DFT results

crystal  space group  functional  remark  Pugh ratio (K/G)  longitudinal wave speed c$_{L}$ [km/s]  shear wave velocity [km/s]  Debye-averaged speed of sound [km/s]  Debye temp. [K]  theoretical minimum κ$_{L}$ [W/m·K]
SrRhGa  P4/nmm, tetragonal  r2SCAN meta-GGA  metallic, and in good metals electrons carry most of the heat  1.39  3.64  2.20  2.44  252  0.54
La$_{11}$Ni$_{4}$Ge$_{6}$  C2/m, monoclinic  r2SCAN meta-GGA  metallic, and in good metals electrons carry most of the heat  2.23  3.78  2.00  2.24  224  0.49
LaSc$_{2}$P$_{3}$  P$\bar{3}$m1, trigonal  r2SCAN meta-GGA  metallic, and in good metals electrons carry most of the heat  1.59  6.34  3.71  4.11  439  0.99
TbMo$_{6}$S$_{8}$  R$\bar{3}$, rhombohedral  r2SCAN meta-GGA  metallic, and in good metals electrons carry most of the heat  2.00  5.16  2.82  3.15  356  0.87
Y$_{2}$IrCuC  P4/mmm, tetragonal  r2SCAN meta-GGA  metallic, and in good metals electrons carry most of the heat  1.94  5.15  2.85  3.18  356  0.86
SrPd$_{2}$S$_{4}$  P2$_{1}$/m, monoclinic  r2SCAN meta-GGA  -  2.90  4.12  2.00  2.25  242  0.59
VMnFe  P3m1, trigonal  r2SCAN meta-GGA  metallic, and in good metals electrons carry most of the heat  1.56  5.50  3.23  3.58  460  1.2
Ba$_{2}$BiAlSe$_{5}$  Cmc2$_{1}$, orthorhombic  r²SCAN+rVV10  -  2.01  3.49  1.91  2.13  205  0.42